Compound	Functional	Remark	Result
amorphous Cu58.6Zr41.4	r²SCAN	a learned potential made the glass	vibrational specific heat (harmonic, T = 100 K) 0.228 J g⁻¹ K⁻¹; vibrational specific heat (harmonic, T = 150 K) 0.277 J g⁻¹ K⁻¹; vibrational specific heat (harmonic, T = 200 K) 0.299 J g⁻¹ K⁻¹; vibrational specific heat (harmonic, T = 250 K) 0.311 J g⁻¹ K⁻¹; vibrational specific heat (harmonic, T = 300 K) 0.317 J g⁻¹ K⁻¹; vibrational specific heat (harmonic, T = 400 K) 0.324 J g⁻¹ K⁻¹
amorphous Ge31As19Se50	r²SCAN+rVV10	a learned potential made the glass	vibrational specific heat (harmonic, T = 100 K) 0.222 J g⁻¹ K⁻¹; vibrational specific heat (harmonic, T = 150 K) 0.268 J g⁻¹ K⁻¹; vibrational specific heat (harmonic, T = 200 K) 0.290 J g⁻¹ K⁻¹; vibrational specific heat (harmonic, T = 250 K) 0.302 J g⁻¹ K⁻¹; vibrational specific heat (harmonic, T = 300 K) 0.310 J g⁻¹ K⁻¹; vibrational specific heat (harmonic, T = 400 K) 0.317 J g⁻¹ K⁻¹
amorphous Ta0.7La0.3O2.2	r²SCAN+rVV10	a learned potential made the glass	vibrational specific heat (harmonic, T = 500 K) 0.349 J g⁻¹ K⁻¹; vibrational specific heat (harmonic, T = 600 K) 0.361 J g⁻¹ K⁻¹
amorphous Sn0.73Ga0.21Zr0.06O1.9	r²SCAN+rVV10	a learned potential made the glass	vibrational specific heat (harmonic, T = 100 K) 0.160 J g⁻¹ K⁻¹; vibrational specific heat (harmonic, T = 150 K) 0.243 J g⁻¹ K⁻¹; vibrational specific heat (harmonic, T = 200 K) 0.309 J g⁻¹ K⁻¹; vibrational specific heat (harmonic, T = 250 K) 0.358 J g⁻¹ K⁻¹; vibrational specific heat (harmonic, T = 300 K) 0.395 J g⁻¹ K⁻¹; vibrational specific heat (harmonic, T = 400 K) 0.441 J g⁻¹ K⁻¹
amorphous Zr45Ti27Ta21Lu7 oxide	r²SCAN+rVV10	a learned potential made the glass	vibrational specific heat (harmonic, T = 100 K) 0.162 J g⁻¹ K⁻¹; vibrational specific heat (harmonic, T = 150 K) 0.253 J g⁻¹ K⁻¹; vibrational specific heat (harmonic, T = 200 K) 0.324 J g⁻¹ K⁻¹; vibrational specific heat (harmonic, T = 250 K) 0.377 J g⁻¹ K⁻¹; vibrational specific heat (harmonic, T = 300 K) 0.416 J g⁻¹ K⁻¹; vibrational specific heat (harmonic, T = 400 K) 0.466 J g⁻¹ K⁻¹
amorphous Ta55Nb45 oxide	r²SCAN+rVV10	a learned potential made the glass; the cells have voids	vibrational specific heat (harmonic, T = 100 K) 0.154 J g⁻¹ K⁻¹; vibrational specific heat (harmonic, T = 150 K) 0.226 J g⁻¹ K⁻¹; vibrational specific heat (harmonic, T = 200 K) 0.282 J g⁻¹ K⁻¹; vibrational specific heat (harmonic, T = 250 K) 0.324 J g⁻¹ K⁻¹; vibrational specific heat (harmonic, T = 300 K) 0.356 J g⁻¹ K⁻¹; vibrational specific heat (harmonic, T = 400 K) 0.398 J g⁻¹ K⁻¹
amorphous C-B-Si (38 at.% B and 19 at.% Si, balance C, density 2.527 g/cm³)	r²SCAN+rVV10	a learned potential made the glass	vibrational specific heat (harmonic, T = 100 K) 0.148 J g⁻¹ K⁻¹; vibrational specific heat (harmonic, T = 150 K) 0.332 J g⁻¹ K⁻¹; vibrational specific heat (harmonic, T = 200 K) 0.528 J g⁻¹ K⁻¹; vibrational specific heat (harmonic, T = 250 K) 0.709 J g⁻¹ K⁻¹; vibrational specific heat (harmonic, T = 300 K) 0.867 J g⁻¹ K⁻¹; vibrational specific heat (harmonic, T = 400 K) 1.11 J g⁻¹ K⁻¹
an amorphous solid of 57.7% PbO, 19.4% Bi2O3, 22.9% SiO2 by moles	r²SCAN+rVV10	a learned potential made the glass; the cells have voids	vibrational specific heat (harmonic, T = 100 K) 0.137 J g⁻¹ K⁻¹; vibrational specific heat (harmonic, T = 150 K) 0.176 J g⁻¹ K⁻¹; vibrational specific heat (harmonic, T = 200 K) 0.204 J g⁻¹ K⁻¹; vibrational specific heat (harmonic, T = 250 K) 0.225 J g⁻¹ K⁻¹; vibrational specific heat (harmonic, T = 300 K) 0.240 J g⁻¹ K⁻¹; vibrational specific heat (harmonic, T = 400 K) 0.260 J g⁻¹ K⁻¹